A Nb atom occupying a Hf lattice site next to a N atom occupying an O lattice site (Nb<sub>Hf</sub>–N<sub>O</sub>) in baddeleyite-type hafnium oxide (charge -1, spin 1/2, on the O site with 4 Hf at a mean 2.20 Å, about C1 symmetry, nucleus: Nb with 6 O at 2.05 to 2.26 Å and 1 N at 2.12 Å, part of the defect and with the most spin) was studied in HSE06, where its net spin on the atom (in its Voronoi cell) equals 0.760 electrons, its net s spin on the atom (in its PAW sphere) equals 0.005 electrons, its net p spin on the atom (in its PAW sphere) equals 0.007 electrons and its net d spin on the atom (in its PAW sphere) equals 0.741 electrons. Ag on Si's site in 4H-SiC (space group P63mc) (4H polytype, charge -1, spin 1, on the hexagonal site of Si, about C3v symmetry, nucleus: C with 4 Si at 1.87 to 1.89 Å, 2.91 Å from the atom with the most spin, mean of 6 alike) was studied in r²SCAN on HSE06 geometries, where its net spin on the atom (in its Voronoi cell) equals 0.041 electrons.